O vacancy near the amorphous HfO2/amorphous InGaZnO4 interface, 1.1 Å into the amorphous HfO2 from interface 1, total charge 0, reaction: the O vacancy + H2 → 2 H on its cations | r²SCAN (remark: one path at one site in one model; may include a change elsewhere in the stack; not checked against measurements) | final-state energy relative to the isolated neutral site and gas-phase H2: -1.64 eV
Fe replacing Ga at the 180° (10-10) DW in wurtzite-phase GaN, inversion domain boundary of zigzag IDB* type, charge state 0, wall area per defect 99 Å² | LDA on r2SCAN+rVV10 geometries (remark: not checked against measurements) | defect–wall interaction energy, with attraction counted as positive: 0.085 eV | absolute energy difference between the two domains: 0.000 eV
the reaction CHNH* → HCN* + H* on Si/Ti-terminated Ti5Si3(0001) | optB88-vdW//rev-vdW-DF2 (remark: not checked against measurements; the program warned about an electronic state; its magnetic state may differ from rev-vdW-DF2's) | energy of reaction with all species adsorbed separately: -1.70 eV
amorphous InGaZnO4 (cooled at 3 K/ps), O atom (bonded to 1 In and 2 Zn; 3.37 Å from the defect) at interstitial H (charge -1; as a hydroxyl; nearest metals Ga at 2.4 Å, Zn at 2.5 Å, Zn at 2.9 Å, Zn at 2.9 Å and Ga at 3.1 Å) | HSE06 on r2SCAN geometries (remark: such values missed their lab check; a learned potential made the glass; metals trap two of the electrons, and in HSE06 such forms are almost never as stable as charge +1; the sign means little, as η is near 1) | ¹⁷O QCC (C_Q): 4.12 MHz
bare NiSi (010) substrate (Pnma axes, b < a, c), surface Si atom (bonded to 4 Ni and Si, and to Si of the adsorbate; 0.1 Å above the adsorbate-free surface's top heavy atom) beside reacted SiMeCl3 (split into CH3Cl2Si (on Ni and Si) and Cl (on Si)), at a coverage of 0.89/nm² | PBEsol ΔSCF on r2SCAN+rVV10 geometries (remark: its lab check passed, but had no case like this; the thin slab distorts; the surface is metastable, as it has a lower form; other products may be lower) | Si 2p3/2 core-level binding energy (CLBE, Fermi-level reference, aligned to one measured peak): 99.39 eV | Si 2p3/2 binding energy shift relative to the substrate peak: -0.38 eV
orthorhombic Ge3LiSr2 in Pnnm, r2SCAN cell and atomic positions, with b > a > c | r²SCAN | G/A (ballistic) across (111): 0.234 ×10¹⁵ S/m²
the reaction CH2NH* → CH2* + NH* on Mo(110) | harmonic transition-state theory on RPBE//rev-vdW-DF2 | log10 of the forward rate constant in s⁻¹ at 200 °C: 5.7 | log10 of the forward rate constant in s⁻¹ at 300 °C: 7.1 | log10 of the forward rate constant in s⁻¹ at 400 °C: 8.0 | log₁₀(k_−1/s⁻¹), reverse step, per site with θ = 1 for each reacting adsorbate, T = 300 °C: -3.2 | log10 of the reaction probability per gas-surface collision at 300 °C: 0.0
amorphous Ga-Zn oxide (Ga:Zn = 2:1), O atom (neighbours Ga at 1.91 Å (which has 4 O), Ga at 1.94 Å (4 O), Ga at 1.96 Å (4 O); 2.22 Å from the defect) at an O vacancy (charge +1; the missing O was bonded to 3 Ga; nearest metals Ga at 1.6 Å, Ga at 1.8 Å, Ga at 1.9 Å, Ga at 3.3 Å and Zn at 3.5 Å) | LAK on r2SCAN geometries (remark: a learned potential made the glass; it may ionize in a larger cell; this form is never the stable one in HSE06) | atomic s spin population ρs in the PAW sphere: 0.013 electrons | p-orbital spin population in the atom's PAW sphere: 0.047 electrons
gas-phase reaction Fe(CO)4(PEt3) → Fe(CO)4 + PEt3 | a collision-limit estimate on ωB97M-V//PBE0-D3(BJ) (remark: not checked against measurements; unsure, as CCSD(T) disagrees; a ground state's spin is unsure) | maximum possible log10 k∞ at 200 °C, k∞ in s⁻¹: 0.1 | maximum possible log10 k∞ at 300 °C, k∞ in s⁻¹: 3.8 | maximum possible log10 k∞ at 400 °C, k∞ in s⁻¹: 6.4
WSi2, (210) surface, C11b structure, unreconstructed, vicinal to (110) | PBEsol (remark: not checked against measurements) | surface energy γ: 2.8 J m⁻²
NO* on Ir(211) | rev-vdW-DF2 | d(N_ads–Ir_surf), shortest: 1.77 angstrom | N-O bond length of the adsorbed species: 1.17 angstrom
a-InZnO (In:Zn = 1:5), Zn atom (bonded to 4 O; 3.73 Å from the defect) at an O vacancy holding two H (charge 0; as two H on metals; the missing O was bonded to 3 In; nearest metals In at 2.0 Å, In at 2.3 Å, In at 2.8 Å, Zn at 3.5 Å and Zn at 3.6 Å) | HSE06 on r2SCAN geometries (remark: such values missed their lab check; a learned potential made the glass) | electric quadrupole interaction constant C_Q(⁶⁷Zn): -18.2 MHz